Cu<sub>2</sub>InAlS<sub>4</sub> (#82), (100) facet by r2SCAN meta-GGA => surface energy 1.08 J/m2
Sc<sub>6</sub>Pd<sub>7</sub>Al<sub>16</sub> (#225), (331) facet by r2SCAN meta-GGA => surface energy 1.53 J/m2
UCo<sub>3</sub>Si<sub>2</sub> (#12), (100) facet by DFT (PBEsol) => surface energy 2.19 J/m2
NaTaO<sub>3</sub> (#62), (001) facet by r2SCAN meta-GGA (remark: perhaps lowered by a distortion) => surface energy 0.48 J/m2
V<sub>6</sub>AuAl (#200), (211) facet by r2SCAN meta-GGA => surface energy 2.34 J/m2
Ag<sub>2</sub>GaTe<sub>3</sub> (#9), (11-1) facet by r2SCAN meta-GGA => surface energy 0.29 J/m2
ScPdSn (P-62c), (10-10) surface by r2SCAN meta-GGA => surface energy 1.27 J/m2
Ca<sub>2</sub>AgZn<sub>3</sub> (#8), (11-2) facet by r2SCAN meta-GGA => surface energy 0.84 J/m2